Simulation summary

DFT (r2SCAN) predicts that an yttrium atom occupying a gallium lattice site in CuAu-I ordered GaInAs2 (In and Ga in alternate (001) planes (the real alloy is mostly random), charge 0, atom: Ga with 4 As at 2.43 to 2.49 Å, 4.3 Å from the defect) has a QTAIM atomic charge of Ga in the ground state of 0.68 e and a defect-induced change in the Bader charge on gallium of 0.00 e.
DFT (r2SCAN) gives an oxygen atom occupying an arsenic lattice site complexed with a boron atom occupying a gallium lattice site in zincblende gallium arsenide (q = +1) a Bader charge of one Ga atom 2.3 Å from the defect center of 0.92 e, an average Bader charge of 2 As atoms 2.9 Å from the defect center of -0.55 e, a Bader charge of one As atom 3.4 Å from the defect center of -0.59 e, an average Bader charge of 2 Ga atoms 3.6 Å from the defect center of 0.64 e, an average Bader charge of 2 As atoms 3.7 Å from the defect center of -0.66 e and an average Bader charge of 2 Ga atoms 3.9 Å from the defect center of 0.65 e.
DFT (r2SCAN) predicts that a fluorine atom occupying a nitrogen lattice site complexed with an arsenic atom occupying a nitrogen lattice site in wurtzite gallium nitride (P63mc, no. 186) (q = +2) has a Bader charge of one Ga atom 1.6 Å from the defect center of 1.38 e, a Bader charge of one Ga atom 2.4 Å from the defect center of 1.45 e, a Bader charge of one Ga atom 2.6 Å from the defect center of 1.62 e, a Bader charge of one Ga atom 2.7 Å from the defect center of 1.62 e, an average Bader charge of 2 Ga atoms 3.5 Å from the defect center of 1.43 e and an average Bader charge of 2 N atoms 3.5 Å from the defect center of -1.60 e.
r2SCAN (VASP) predicts that Ga on Si's site at the I3 (T2) stacking fault on (0001) in Si (P63/mmc) (charge -1) has a Bader charge of Ga at the site nearest the fault plane of 0.1 e, a closest gallium–silicon contact at the position nearest the plane of the fault of 2.370 Å, a distance of the Ga atom from its nominal position when occupying the site nearest the fault plane of 0.01 Å, a net atomic charge of Ga from Bader analysis, far from the fault of 0.1 e, a distance from Ga to its nearest Si neighbor in the bulk-like region far from the fault of 2.374 Å and an off-center displacement of Ga far from the fault of 0.00 Å.
DFT (r2SCAN) gives a phosphorus atom occupying an oxygen lattice site in β-gallium(III) oxide (C2/m, no. 12) (charge +1, on the O site with 3 Ga at 1.84 to 1.94 Å, atom: Ga with 5 O at 1.87 to 2.38 Å and 1 P at 2.24 Å, 2.2 Å from the defect) a QTAIM atomic charge of Ga in the ground state of 1.76 e and a defect-induced change in the Bader charge on gallium of -0.24 e.
r2SCAN on r2SCAN+rVV10 geometries gives a Ga atom (in C2H6Ga; bonded to 2 C, and to O of the surface) of reacted GaMe3 (split into C2H6Ga (on O) and CH3 (on Si)) on dried amorphous SiO2, with strained, exposed Si and 1.4 free OH per nm² (coverage 0.69 per nm²) (remark: one small patch, and a learned potential made the glass; the surface is metastable, as it has a lower form; other products may be lower) a Q_Bader of Ga (ground state) of 1.41 e, a Ga Bader charge (core-hole state, incl. hole charge) of 1.72 e and an adsorbate's uptake of Bader electrons in response to core ionisation (overstates the charge transfer) of 0.21.
DFT (r2SCAN) predicts that antisite gallium on the zinc sublattice in InGaZnO4 (IGZO) (P2/m, no. 10) (Ga and Zn ordered in rows, charge +1, atom: Ga with 5 O at 1.87 to 2.25 Å, part of the defect) has a QTAIM atomic charge of Ga in the ground state of 1.93 e and a defect-induced change in the Bader charge on gallium of 0.00 e.
DFT (r2SCAN) predicts that a nitrogen atom occupying an oxygen lattice site complexed with a gallium atom occupying an indium lattice site in c-indium(III) oxide (charge -1, on the In site with 6 O at 2.18 Å, atom: Ga with 1 N at 1.98 Å and 5 O at 2.09 to 2.11 Å, part of the defect) has a QTAIM atomic charge of Ga in the ground state of 1.89 e.